{"formula": "Bi2SnSe4", "sg": "Fmmm", "xc": "PET-MAD-S 1.6 (machine-learned potential)", "energy difference ΔE with respect to the I-4m2 ordered configuration [meV/atom]": 42.41}
{"formula": "Hg3SeTe2", "sg": "C2221", "xc": "PET-OMat-S (machine-learned potential)", "energy difference ΔE with respect to the I-4m2 ordered configuration [meV/atom]": -2.793}
{"formula": "Ga3As2Sb", "sg": "C222", "xc": "optB88-vdW", "remark": "doubtful: it includes the strain energy of another functional's geometry", "energy difference ΔE with respect to the I-4m2 ordered configuration [meV/atom]": -0.761}
{"formula": "AlIn2Sb3", "sg": "C2221", "xc": "PET-OMat-S (machine-learned potential)", "energy difference ΔE with respect to the I-4m2 ordered configuration [meV/atom]": -4.382}
{"formula": "Ga3PSb2", "sg": "C2221", "xc": "GGA-PBEsol", "remark": "doubtful: it includes the strain energy of another functional's geometry", "energy difference ΔE with respect to the I-4m2 ordered configuration [meV/atom]": -22.93}
{"formula": "GeSc2Te4", "sg": "Cmme", "xc": "r²SCAN", "remark": "doubtful: it includes the strain energy of another functional's geometry", "energy difference ΔE with respect to the I-4m2 ordered configuration [meV/atom]": 8.609}
{"formula": "Ga3P2As", "sg": "C2221", "xc": "GFN1-xTB (tight binding)", "energy difference ΔE with respect to the I-4m2 ordered configuration [meV/atom]": -4.369}
{"formula": "Zn3SeTe2", "sg": "C222", "xc": "AM05", "remark": "doubtful: it includes the strain energy of another functional's geometry", "energy difference ΔE with respect to the I-4m2 ordered configuration [meV/atom]": -0.543}